{"formula": "As₂Ba₂Mg₂O", "sg": "C2/m", "xc": "DFT (r2SCAN)", "specific heat cv at 298 K [kJ/(kg K)]": 0.327}
{"formula": "B₂Se₆Sr₃", "sg": "C2/c", "xc": "r2SCAN+rVV10", "specific heat cv at 298 K [kJ/(kg K)]": 0.320}